Computed values

## strontium hexafluorogermanate (SrGeF6) (#225)
PBEsol results
remark: without LO-TO splitting
highest-frequency Γ mode without LO–TO splitting: 635 cm-1

## strontium selenate (SrSeO4) (#88)
PBEsol results
remark: without LO-TO splitting
highest-frequency Γ mode without LO–TO splitting: 844 cm-1

## MgSn8 (I4/mmm)
PBEsol results
remark: without LO-TO splitting
highest-frequency Γ mode without LO–TO splitting: 162 cm-1

## lithium metaborate (LiBO2) (#15)
r2SCAN+D3(BJ) results
remark: without LO-TO splitting
highest-frequency Γ mode without LO–TO splitting: 1276 cm-1